Computed values

r2SCAN + Landauer transport gives molybdenum at a Σ7 (321)[-111] symmetrical tilt grain boundary in face-centered cubic iridium (dopant on Ir site, 1.21 dopant atoms/nm²) (remark: this method missed its lab check on pure metals' clean boundaries; the solute hardly binds there; the solute's site lies off the boundary plane; may not be converged) a specific resistance added to the clean boundary's of 0.067 fΩ m², a specific resistance of 0.822 fΩ m², a mean electron reflection probability of 62.2 % and a Landauer conductance per area of 0.7569 ×10¹⁵ S/m².
r2SCAN+rVV10 predicts that EtSH adsorbed on Si(111), with one F on each top Si atom (undissociated, 0.87 molecules/nm²) (remark: not checked against measurements; an idealized termination) has an adsorption energy (negative if bound) of -0.33 eV.
r2SCAN+rVV10 gives the SrO termination of the clean tetragonal SrTiO3(001) surface (in-plane supercell area: 1.21 nm2) a highest occupied level of the slab's upper half (relative to vacuum) of -4.13 eV and a lowest unoccupied level of the slab's upper half (relative to vacuum) of -1.73 eV.
r2SCAN + transition-state theory predicts that an O vacancy capturing one H in amorphous Ga-Zn-O (Ga:Zn = 1:5) (site-averaged) (remark: a learned potential made the glass; not checked against measurements) has a log10 of the lowest-barrier hop's rate per second (charge +1, from H on metal to a hydroxyl, at 100 °C) of -3.1 and a log10 of the lowest-barrier hop's rate per second (charge +1, from H on metal to a hydroxyl, at 250 °C) of 1.5.
rev-vdW-DF2 with HSE06 band edges predicts that erbium replacing molybdenum in 2H-molybdenum diselenide (using elemental reference phases for the atomic chemical potentials) (remark: the guest's 4f shell is frozen; not checked against measurements) has a formation energy with Fermi level in mid gap of -0.05 eV and a most stable charge with Fermi level in mid gap of -2 e.
HSE06-D3(BJ)//r2SCAN+rVV10 gives the reaction OH* + phenol → OPh* + H2O (surface group's replacement) on hydroxylated bixbyite In2O3(111) with 3.4 bridging OH/nm² (1.78 nm² simulation cell) (remark: not checked against measurements; the product isn't quite the equation's) a reaction energy (from the separated reactants to the separated products) of -0.68 eV, a reaction energy (from the separated reactants to the adsorbed products, before desorption) of -1.88 eV and a desorption energy of the gaseous product of 1.20 eV.
r2SCAN+rVV10 with HSE06 band edges predicts that iridium replacing germanium in Ge4SeS3 (P-1) (ordered alloy, Wyckoff position 2i with 2 S and 1 Se neighbors at an average distance of 2.48 Å) (remark: a charge may not be stable) has a zero phonon line (electron capture at charge 0) of 0.87 eV, a relaxation energy (electron capture at charge 0) of 0.28 eV, a mean phonon energy (electron capture at charge 0) of 22 meV, a lower bound on the Huang Rhys factor (electron capture at charge 0) of 12.5, a classical barrier to nonradiative capture (electron capture at charge 0) of 0.32 eV and an emission width at 300 K (electron capture at charge 0) of 0.29 eV.
hybrid DFT (HSE06) gives Co on Hf's site in HfZrO4 (Pc) (polar orthorhombic phase, Hf and Zr in alternate (001) planes, charge -3, spin 1, about C1 symmetry, nucleus: Zr with 7 O at 1.97 to 2.29 Å, 3.15 Å from the atom with the most spin) (remark: hardly checked against measurements for such a metal; the isotropic part is numerically unsure by about 3 MHz; the isotropic part lacks core polarization) a principal ⁹¹Zr hyperfine value (smallest in size) of -0.23 MHz, a principal ⁹¹Zr hyperfine value (middle in size) of -2.69 MHz and a principal ⁹¹Zr hyperfine value (largest in size) of -2.80 MHz.
RPBE predicts that a single Mn adatom at a close-packed step of Ni(100) (remark: the same calculation in r2SCAN+rVV10 missed its lab check on barriers) has a hopping barrier on the upper terrace of 0.476 eV, a hopping barrier along the step's foot of 0.293 eV, a barrier for descending the step by a hop, from its upper edge of 0.804 eV, a Ehrlich-Schwoebel barrier by a hop (descent saddle less terrace saddle) of 0.388 eV, a barrier for descending the step by exchange, from its upper edge of 0.811 eV and a Ehrlich-Schwoebel barrier by exchange (descent saddle less terrace saddle) of 0.395 eV.
r2SCAN+rVV10 predicts that the band of the rock of CH3 bonded to Si (the 3rd highest in wavenumber of 3 such; one mode per cell) at the reacting site after the step SiMe3(NMe2) → SiMe3* + NMe2* on Al(111) with no preadsorbed species (slab model with a cell area of 1.1 nm²) (remark: such values missed their lab check in r2SCAN+rVV10; the product may have lower forms) has a harmonic wavenumber of 664 cm-1 and a harmonic wavenumber with D in place of H of 499 cm-1.
r2SCAN+rVV10 gives MgCp2 adsorbed on a free monolayer of h-BN (undissociated, 0.74 molecules/nm²) a shortest nonbonded distance from adsorbate C to surface B of 3.21 Å.
DFT (r2SCAN) predicts that Ru on the Al site at the Σ11 (113)[1-10] symmetric tilt grain boundary in L1_2 Al3Sc (one segregated atom for every 1.11 nm² of boundary) (remark: not checked against measurements) has a segregation energy from a substitutional site in bulk Al3Sc (negative if bound) (most stable site) of 0.08 eV.
r2SCAN on r2SCAN+rVV10 geometries gives one He atom in amorphous MgAl2O4 (at one cell's lowest site, centred 2.4 Å from the nearest atom of the undisturbed glass, closest contact He to O 2.46 Å) (remark: not checked against measurements; a learned potential made the glass) a solution energy (from the free gas, negative if bound) of 0.33 eV.
ωB97M-V/C-PCM//B3LYP-D4 with no outer waters predicts that the aqueous equilibrium [Zn(H2O)6]²⁺ + C2H6O7P2²⁻ ⇌ [Zn(C2H6O7P2)(H2O)4] + 2 H2O (ligand, in any protonation state: 1-hydroxyethane-1,1-diphosphonate) (remark: the same calculation in ωB97M-V/SMD missed its lab check) has a log10 of the binding constant at 25 °C of 22.0.
rev-vdW-DF2//r2SCAN+rVV10 predicts that the etch reaction CuBr(s) + 2 NH3(g) → CuBr(NH3)2(g) of bulk CuBr (F-43m) (remark: only r2SCAN+rVV10 has a lab check's verdict) has an overall reaction energy per atom removed of 0.12 eV.
r2SCAN+rVV10//rev-vdW-DF2 predicts that the surface reaction AlCl3* + CuI* → AlCl3I* + Cu* on an Al/Cu-terminated θ-CuAl2(101) slab (remark: this method puts whole depositions too far uphill) has a reaction energy (each species adsorbed separately) of 0.81 eV.